compound	case	theory	strain perpendicular to the (0001) plane [%]
trigonal lithium hexafluorozirconate	under biaxial strain of -1% in the (0001) plane	DFT (PBEsol)	0.754